We ran transition-state theory on r2SCAN+rVV10 on tricarbonyl(trimethylenemethane)ruthenium adsorbed on a full inhibitor layer of acetic acid (bound by AcOH + OH* → C2H3O2* + H2O; 5.4 per nm²), less one molecule per cell, on a-Al2O3 with an OH site density of 7.2 sites/nm² (cell footprint 1.11 nm², gas pressure set to 10 Pa) (remark: not checked against measurements; one patch of a glass that a learned potential made; the reference layer relaxed to a lower form; the slab has a lower form; with estimated vibrations) and found that its log10 of the equilibrium fractional coverage of the molecular (non-dissociated) precursor state at 250 °C, ignoring its reactions is -9.0.